DFT results

Fe substituting for Ti (Fe_Ti) in rutile titanium dioxide (under the most favourable growth conditions for the dopant, Δμ_Fe = -2.59 eV and Δμ_Ti = -7.76 eV relative to the elemental phases) was studied in r2SCAN with HSE06 band edges (remark: a lower state may be missing; the defect may not keep this charge in a larger cell; not checked against measurements), where its formation energy (charge +4, Fermi level at VBM) equals 0.26 eV. Within r2SCAN with HSE06 band edges, Ir on Hf's site in HfO2 in Pca21 (in the growth that favours it most, with chemical potentials relative to the elements of -0.66 eV for Ir and -9.15 eV for Hf) (remark: an unsure finite-size correction; not checked against measurements) is found to have a formation energy (charge -5, Fermi level at VBM) of 22.11 eV. Pt substituting for Mg (Pt_Mg) in magnesium aluminate spinel (under the most favourable growth conditions for the dopant, Δμ_Pt = 0 eV and Δμ_Mg = -5.14 eV relative to the elemental phases) was studied in r2SCAN with HSE06 band edges (remark: not checked against measurements), where its formation energy (charge +2, Fermi level at VBM) equals -0.66 eV, its formation energy (charge +1, Fermi level at VBM) equals 0.54 eV, its formation energy (charge 0, Fermi level at VBM) equals 3.65 eV, its formation energy (charge -1, Fermi level at VBM) equals 8.20 eV, its formation energy (charge -2, Fermi level at VBM) equals 13.15 eV and its ΔH_f (E_F = E_VBM + E_g/2) equals 3.65 eV. Mg substituting for Bi (Mg_Bi) in rhombohedral bismuth(III) selenide in R-3m (under the most favourable growth conditions for the dopant, Δμ_Mg = -2.88 eV and Δμ_Bi = -0.99 eV relative to the elemental phases) was studied in r2SCAN+rVV10 with HSE06 band edges (remark: not checked against measurements), where its formation energy (charge +1, Fermi level at VBM) equals 1.15 eV, its formation energy (charge -1, Fermi level at VBM) equals 0.74 eV and its ΔH_f (E_F = E_VBM + E_g/2) equals 0.33 eV. Ge on P's site in InAlP2 in P-4m2 (in the growth that favours it most, with chemical potentials relative to the elements of 0 eV for Ge and -0.76 eV for P) was studied in r2SCAN with HSE06 band edges (remark: not checked against measurements), where its formation energy (charge +1, Fermi level at VBM) equals 1.09 eV, its formation energy (charge 0, Fermi level at VBM) equals 1.35 eV, its formation energy (charge -1, Fermi level at VBM) equals 2.08 eV and its ΔH_f (E_F = E_VBM + E_g/2) equals 0.95 eV. Nb substituting for As (Nb_As) in monoclinic arsenic selenide in P2_1/c (at the 4e position coordinated by 3 Se atoms, mean bond length 2.43 Å, optimal growth conditions for incorporation, with Nb and As chemical potentials of -2.58 and -0.01 eV referenced to the pure elements) was studied in r2SCAN+rVV10 with HSE06 band edges (remark: not checked against measurements), where its formation energy (charge +2, Fermi level at VBM) equals 1.01 eV, its formation energy (charge +1, Fermi level at VBM) equals 1.53 eV, its formation energy (charge 0, Fermi level at VBM) equals 2.42 eV, its formation energy (charge -1, Fermi level at VBM) equals 3.68 eV, its formation energy (charge -2, Fermi level at VBM) equals 5.16 eV and its ΔH_f (E_F = E_VBM + E_g/2) equals 2.42 eV. Within r2SCAN with HSE06 band edges, Re substituting for Al (Re_Al) in monoclinic Al7BN8 in Cm (ordered alloy, Wyckoff position 4b coordinated by 4 N atoms at 1.90 Å on average, in the growth limit that minimizes the defect formation energy, with Re and Al chemical potentials of 0 and -2.23 eV referenced to the pure elements) (remark: the host itself is unstable; the chemical potentials are unsure; not checked against measurements) is found to have a formation energy (charge +2, Fermi level at VBM) of -1.24 eV, a formation energy (charge +1, Fermi level at VBM) of 1.26 eV, a formation energy (charge 0, Fermi level at VBM) of 4.43 eV, a formation energy (charge -1, Fermi level at VBM) of 7.93 eV, a formation energy (charge -2, Fermi level at VBM) of 12.32 eV and a ΔH_f (E_F = E_VBM + E_g/2) of 3.81 eV. Within r2SCAN+rVV10 with HSE06 band edges, Mo substituting for Zn (Mo_Zn) in tetragonal ordered Mg0.5Zn0.5Se in P-4m2 (ordered alloy, under the most favorable growth conditions for the defect, Δμ_Mo = 0 eV and Δμ_Zn = -0.53 eV relative to the elemental phases) (remark: an unsure finite-size correction; not checked against measurements) is found to have a formation energy (charge +3, Fermi level at VBM) of 0.46 eV. Zn at an interstitial site (Zn_i) in cubic ordered Ga0.875Al0.125As in F-43m (ordered alloy, under the most favorable growth conditions for the defect, Δμ_Zn = 0 eV relative to the elemental phase) was studied in r2SCAN with HSE06 band edges (remark: a lower state may be missing; not checked against measurements), where its formation energy (charge +2, Fermi level at VBM) equals 0.87 eV, its formation energy (charge +1, Fermi level at VBM) equals 1.83 eV and its ΔH_f (E_F = E_VBM + E_g/2) equals 2.35 eV. C substituting for Se (C_Se) in cubic ordered Mg0.125Zn0.875Se in F-43m (ordered alloy, 16e, first shell 3 Zn and 1 Mg at 2.47 Å on average, optimal growth conditions for the defect, Δμ_C = 0 eV, Δμ_Se = -1.7 eV (elemental reference)) was studied in r2SCAN with HSE06 band edges (remark: not checked against measurements), where its formation energy (charge +2, Fermi level at VBM) equals 4.03 eV, its formation energy (charge +1, Fermi level at VBM) equals 4.19 eV, its formation energy (charge 0, Fermi level at VBM) equals 4.62 eV, its formation energy (charge -1, Fermi level at VBM) equals 4.99 eV, its formation energy (charge -2, Fermi level at VBM) equals 6.87 eV and its ΔH_f (E_F = E_VBM + E_g/2) equals 3.75 eV. Bi at the Al position in cubic Al$_3$GaP$_4$ in P$\bar{4}$3m, cubic (an ordered alloy, in the growth that favours it most, with chemical potentials relative to the elements of 0 eV for Bi and -1.49 eV for Al) was studied in r2SCAN with HSE06 band edges (remark: the defect may not keep this charge in a larger cell; not checked against measurements), where its formation energy (charge -1, Fermi level at VBM) equals 4.56 eV. Hf substituting for Al (Hf_Al) in cubic ordered In0.25Al0.75As in P-43m (ordered alloy, under the most favorable growth conditions for the defect, Δμ_Hf = -1.52 eV and Δμ_Al = -0.47 eV relative to the elemental phases) was studied in r2SCAN with HSE06 band edges (remark: not checked against measurements), where its formation energy (charge +1, Fermi level at VBM) equals 0.70 eV, its formation energy (charge -1, Fermi level at VBM) equals 4.66 eV, its formation energy (charge -2, Fermi level at VBM) equals 7.10 eV and its ΔH_f (E_F = E_VBM + E_g/2) equals 1.78 eV. Re substituting for Zr (Re_Zr) in zircon-type ZrSiO4 (under the most favourable growth conditions for the dopant, Δμ_Re = 0 eV and Δμ_Zr = -6.55 eV relative to the elemental phases) was studied in r2SCAN with HSE06 band edges (remark: not checked against measurements), where its formation energy (charge -3, Fermi level at VBM) equals 19.81 eV and its ΔH_f (E_F = E_VBM + E_g/2) equals 2.94 eV. Within r2SCAN+rVV10 with HSE06 band edges, Cl on As's site in Al2SbAs in P-4m2 (an ordered alloy, in the growth that favours it most, with chemical potentials relative to the elements of -2.47 eV for Cl and -1.22 eV for As) (remark: the defect may not keep this charge in a larger cell; not checked against measurements) is found to have a formation energy (charge -1, Fermi level at VBM) of 4.15 eV. Within r2SCAN with HSE06 band edges, K at an interstitial site (K_i) in ordered Hf0.5Zr0.5O2 in P-1 (ordered alloy, under the most favorable growth conditions for the defect, Δμ_K = -0.03 eV relative to the elemental phase) (remark: a lower state may be missing; not checked against measurements) is found to have a formation energy (charge +1, Fermi level at VBM) of 1.35 eV, a formation energy (charge 0, Fermi level at VBM) of 6.03 eV and a ΔH_f (E_F = E_VBM + E_g/2) of 4.04 eV. Within r2SCAN with HSE06 band edges, Si on In's site in InAl3P4 in P-43m (an ordered alloy, in the growth that favours it most, with chemical potentials relative to the elements of 0 eV for Si and -0.39 eV for In) (remark: not checked against measurements) is found to have a formation energy (charge +1, Fermi level at VBM) of -1.26 eV, a formation energy (charge -1, Fermi level at VBM) of 3.82 eV and a ΔH_f (E_F = E_VBM + E_g/2) of -0.06 eV.